crystal & system & functional & remark & screening function (0.07 Å apart) & screening function (0.1 Å apart) & screening function (0.125 Å apart) & screening function (0.15 Å apart) & screening function (0.2 Å apart) & screening function (0.25 Å apart) \\
\hline
two-atom system of uncharged B and Mg in free space & lowest electronic state found, the interaction energy over the bare nuclei's repulsion & scalar-relativistic r2SCAN & not checked against measurements & 0.640 & 0.547 & 0.480 & 0.424 & 0.340 & 0.284 \\